Task: estimate the RPBE//rev-vdW-DF2 result for the reaction CH2NH* → CH2* + NH* on Al/Cu-terminated θ-CuAl2(101).
Answer: E_a from the adsorbed reactant 1.34 eV and apparent activation energy relative to the gas-phase reactant 0.39 eV

Task: estimate the HSE06 hybrid DFT result for Ga on In's site next to Zn on In's site in bixbyite In2O3 [Ia-3] (charge 0, spin 1/2, on the In site with 6 O at a mean 2.18 Å and the In site with 6 O at a mean 2.19 Å, about C1 symmetry, nucleus: O with 1 Ga at 1.97 Å and 2 In at 2.20 to 2.23 Å, 2.74 Å from the atom with the most spin) (remark: a lower, rearranged state exists).
Answer: integrated p spin density inside the atomic PAW sphere 0.048 electrons

Q: What does PBEsol on HSE06 geometries give for the complex formed by Be on the Si site and F on the C site in 4H-SiC [No. 186] (4H polytype, charge 0, spin 1/2, on the hexagonal site of Si and the quasi-cubic site of C, about C1 symmetry, nucleus: Si with 4 C at 1.88 to 1.89 Å, 2.91 Å from the atom with the most spin) (remark: this charge is never the stable one; the isotropic part lacks core polarization)?
A: The A_iso(²⁹Si) is -31.6 MHz and the ²⁹Si anisotropic hyperfine parameter b (with A∥ = a + 2b) is -1.66 MHz.

Task: estimate the PBEsol on HSE06 geometries result for a N-on-Ga antisite defect in α-GaN (-2 charge state, S = 1, near-C1 symmetry) (remark: such values missed their lab check; the state is in doubt; the ground state is unsure; not corrected for spin contamination).
Answer: spin-spin dipolar zero-field splitting parameter D 17153 MHz and magnitude of the zero-field splitting parameter E (spin-spin contribution only) 508 MHz

Task: estimate the r²SCAN+rVV10 result for a surface Ru atom (bonded to H and 9 Ru; level with the adsorbate-free surface's top heavy atom) beside intact adsorbed 2,2,6,6-tetramethyl-3,5-heptanedione (enol) on adsorbate-free Ru(0001) (surface coverage 0.63 nm⁻²).
Answer: internuclear distance of the ruthenium-hydrogen bond 2.02 Å, smallest bond length d(Ru–Ru) 2.56 Å and longest Ru-Ru bond distance 2.74 Å

Q: What does DFT-LDA give for charge-compensated Ca-doped tetragonal HfO₂ (P42/nmc) with Ca on 6.25% of cation sites and vacancies on 3.12% of O sites (in-plane lattice fixed to the polar phase's (001) plane at +2% biaxial strain, most stable orientation of this phase, one Hf₃₀Ca₂O₆₂ special quasirandom structure) (remark: the same calculation in r2SCAN+rVV10 missed its lab check; the tetragonal cell is distorted, and is tetragonal only on average)?
A: The ΔE vs. polar Pca21 film is 5.1 meV per formula unit.

Q: What does r2SCAN meta-GGA give for a Ge dangling bond (backed by two Si and one Ge) with P in place of the Ge near the interface of SiO2 on relaxed Si0.5Ge0.5(001) (0.5 Å deep in Si₀.₅Ge₀.₅, measured from interface 2) (remark: one site in one model; not checked against measurements)?
A: The passivation reaction energy (negative if exothermic) exchanging atoms with black P and Ge (Fermi level at mid-gap of Si0.5Ge0.5) is -0.99 eV.

Task: estimate the HSE06 hybrid DFT result for Ho-doped polar orthorhombic Hf₀.₅Zr₀.₅O₂ (Pca2₁) with Ho on 12.5% of cation sites and charge-compensating vacancies on 3.12% of O sites (fully relaxed Hf₁₄Zr₁₄Ho₄O₆₂ supercell, one special quasi-random structure) (remark: not checked against measurements).
Answer: a-axis length 5.266 Å, cell length b 5.085 Å and c-axis lattice parameter 5.133 Å

Q: What does DD-PBE0 on HSE06 geometries give for the complex formed by Ga on the Mg site and N on the O site in rock-salt MgO (charge -1, spin 1/2, about C4v symmetry, nucleus: Mg with 6 O at 2.02 to 2.11 Å, 4.24 Å from the atom with the most spin, mean of 4 alike) (remark: this charge is never the stable one)?
A: The ²⁵Mg quadrupolar coupling constant C_Q is -4.27 MHz and the N↑ − N↓ in the atom's Voronoi cell is 0.007 electrons.

Task: estimate the PBEsol ΔSCF on r²SCAN+rVV10 geometries result for a Si atom (in H8NSi3; bonded to 3 H and N) of reacted trisilylamine (split into H8NSi3 (on Cu and O) and H (on Cu)) on bare Cu2O(111) (coverage 0.81 per nm²) (remark: its lab check passed, but had no case like this; another termination may be more stable; the surface is metastable, as it has a lower form; other products may be lower).
Answer: BE(Si 2p3/2) relative to E_vac of the surface prior to adsorption (single-line experimental calibration) 106.27 eV

Q: What does binary-encounter-Bethe (BEB) theory on G0W0 levels//ωB97X-D3(BJ) give for gaseous SnBr2I (name: dibromoiodotin) (remark: not checked against measurements)?
A: The k_ion (Maxwellian electrons, k_BT = 2 eV) is 8.1e-16 m³/s, the k_ion (Maxwellian electrons, k_BT = 3 eV) is 6.2e-15 m³/s, the k_ion (Maxwellian electrons, k_BT = 5 eV) is 3.6e-14 m³/s and the k_ion (Maxwellian electrons, k_BT = 10 eV) is 1.6e-13 m³/s.

Q: What does r²SCAN+rVV10 give for a single Ti adatom on monolayer MoS2 under 1.5% of biaxial tension (remark: this method missed its lab check on barriers; the adatom is metastable, as it's lower once it enters or rearranges the surface; it may sink or react before it hops; may depend on the cell and k-mesh; functionals disagree on its spin)?
A: The adatom migration barrier for hopping in the most favourable direction is 0.495 eV.

Q: What does DD-r²SCAN give for Al on Y's site next to Al on Y's site in cubic Y2O3 [Ia-3] (in its lowest form at each charge) (remark: the supercell may bias an open shell's anisotropy; unreliable, as a carrier is only weakly bound; not checked against measurements)?
A: The minimum principal component of the elastic dipole tensor, charge state -1, Fermi level at the valence band maximum (positive for expansion) is -26.4 eV, the middle principal elastic dipole moment at charge -1, Fermi level at VBM (sign convention: positive expands the crystal) is -19.7 eV and the highest principal component of the elastic dipole tensor, P_max (charge state -1, Fermi level at the valence band maximum, positive for expansion of the host) is -13.1 eV.

Task: estimate the r²SCAN+rVV10 result for Al-doped polar orthorhombic Hf₀.₂₅Zr₀.₇₅O₂ (Pca2₁) with Al on 6.25% of cation sites and charge-compensating vacancies on 1.56% of O sites (zero stress, single Zr₂₃Hf₇Al₂O₆₃ SQS, homogeneous polarization switching via the tetragonal phase).
Answer: volume per cation at the transition state 33.61 Å³ and calculated band gap (at the transition state) 4.03 eV

Task: estimate the RPBE//r²SCAN+rVV10 result for the etch step *OH + *OH → *O + H2O(g) (H2O forming from OH and a neighbouring OH; once the site has reacted with 2 HF) on amorphous Al₂O₃ (bare surface) (at a site with one O that starts bonded to H at 0.97, Al at 1.86 and Al at 1.87 Å, whose 0.97 Å bond breaks, 1.11 nm² cell) (remark: not checked against measurements; one patch of a glass that a learned potential made; the initial surface may have a lower form).
Answer: activation barrier 1.31 eV and reverse barrier from the adsorbed products 0.08 eV

Task: estimate the r²SCAN+rVV10//rev-vdW-DF2 result for HI decomposition (HI* → H* + I*) over Br-modified Mo(110) with 6.2 Br adatoms per nm² (1.12 nm² of surface per periodic cell) (remark: the same calculation in rev-vdW-DF2 missed its lab check on clean surfaces' barriers; any barrier to entering the layer is left out; the saddle is mainly another motion than the bond's breaking).
Answer: apparent activation energy relative to the gas-phase reactant -0.57 eV